tin(100) on Ti-ended titanium tin carbide (0001) by r²SCAN+rVV10 -> W_sep 3.31 J/m^2, work of adhesion (limited to the metal's work of cohesion) 1.19 J/m^2, contact angle 0 deg, interfacial distance 2.30 Å
Pnma IrGe(011)/Im-3m potassium(110) by r²SCAN+rVV10 -> W_sep 1.24 J/m^2, minimum atom–atom distance between film and substrate 3.15 Å, contact potential difference 2.39 eV
1L-mercuric iodide/1L-In2Se3-oct by HSE06 with r²SCAN's spin-orbit shift -> theoretical energy gap of In2Se3-oct 1.504 eV, theoretical energy gap of HgI2 2.560 eV
Fd-3m YRh2(100) deposited on I-42d silica(100) by r²SCAN+rVV10 with HSE06 band edges (remark: this method failed a lab check: a barrier's change between two metals on one substrate) -> electron barrier height 1.94 eV, hole barrier height 5.88 eV
copper(001) on polar orthorhombic hafnia-type hafnium oxide (100) by r²SCAN+rVV10 with HSE06 band edges -> electron barrier height 1.81 eV
a-Al0.7Si0.3O1.2N0.3/gallium nitride by dielectric-dependent PBE0 (remark: a learned potential made the glass) -> theoretical gate dielectric bandgap 6.468 eV
Sr5Ge3/aluminum arsenide (110) by r²SCAN with HSE06 band edges (remark: this method failed its lab check) -> electron barrier height 0.93 eV, hole barrier height 1.06 eV
P-4m2 InGaSb2(100) [zincblende (110)] on F-43m GaSb(110) by r²SCAN+rVV10 (remark: not checked against measurements) -> valence band offset E_v(InGaSb2) − E_v(GaSb) 0.08 eV, conduction band offset E_c(InGaSb2) − E_c(GaSb) -0.36 eV
Pd5In3/AlGaAs2(001) by r²SCAN with HSE06 band edges (remark: this method failed its lab check) -> electron barrier height 0.97 eV, hole barrier height 0.77 eV
amorphous Sc0.8Ti0.2O1.6 on Si by r²SCAN with hybrid band edges (remark: a learned potential made the glass; this method failed its lab check) -> CBO (Sc0.8Ti0.2O1.6 relative to Si) 0.99 eV, VBO (hole barrier) 3.43 eV
F-43m indium arsenide (110)/Ia-3 dysprosium oxide (110) by r²SCAN+rVV10 with HSE06 band edges (remark: 4f levels left out) -> valence band offset E_v(InAs) − E_v(Dy2O3) 2.41 eV, conduction band offset E_c(InAs) − E_c(Dy2O3) -2.80 eV
Ca(111) on TiSi2(111) (C49 structure) by r²SCAN+rVV10 (remark: this method failed its lab check) -> W_sep 2.24 J/m^2, work of adhesion (limited to the metal's work of cohesion) 1.12 J/m^2, contact angle 0 deg